Calculated properties

trigonal CoNiCuSn$_2$ in P3m1, no. 156, +1% biaxial strain parallel to (11$\bar{2}$0) by DFT (PBEsol) -> density of states N(E) averaged over approximately E$_F$ ± 0.2 eV 0.575 states/eV per atom, strain energy per atom 2.155 meV per atom, ⟨σ$_∥$⟩ (tension positive) 2.190 GPa
orthorhombic Al$_5$As$_3$Sb$_2$ in Imm2, no. 44, (001)-plane biaxial strain: +3%, cell clamped out of plane by r2SCAN meta-GGA -> strain energy per atom 20.18 meV per atom, ⟨σ$_∥$⟩ (tension positive) 3.995 GPa